DFT results

Calculations on RuSi (space group Pm-3m, No. 221) (in compression along [111], other stresses relaxed) with r2SCAN meta-GGA (remark: past the first instability in r2SCAN) yield a compressive Cauchy stress at a compressive strain of 12% of 75.8 GPa, a compressive Cauchy stress at a compressive strain of 14% of 102.1 GPa, a compressive Cauchy stress at a compressive strain of 16% of 133.1 GPa, a compressive Cauchy stress at a compressive strain of 18% of 169.1 GPa, a compressive Cauchy stress at a compressive strain of 20% of 210.0 GPa and a compressive Cauchy stress at a compressive strain of 22% of 254.2 GPa. With DFT (PBEsol), we obtain for GaSb (space group F-43m, No. 216) (in compression along [111], other stresses relaxed) a compressive Cauchy stress at a compressive strain of 12% of 10.4 GPa, a compressive Cauchy stress at a compressive strain of 14% of 11.5 GPa and a compressive Cauchy stress at a compressive strain of 14.5% of 11.4 GPa. Calculations on InAs (space group F-43m, No. 216) (in compression along [100], other stresses relaxed) with RPBE yield a compressive Cauchy stress at a compressive strain of 24% of 5.11 GPa, a compressive Cauchy stress at a compressive strain of 26% of 5.06 GPa and a compressive Cauchy stress at a compressive strain of 28% of 4.95 GPa. Calculations on Ru (space group Fm-3m, No. 225) (in compression along [100], other stresses relaxed) with DFT (PBEsol) yield a compressive Cauchy stress at a compressive strain of 0.8% of 2.76 GPa, a compressive Cauchy stress at a compressive strain of 2% of 7.05 GPa, a compressive Cauchy stress at a compressive strain of 4% of 15.2 GPa, a compressive Cauchy stress at a compressive strain of 6% of 24.3 GPa and a compressive Cauchy stress at a compressive strain of 8% of 33.4 GPa.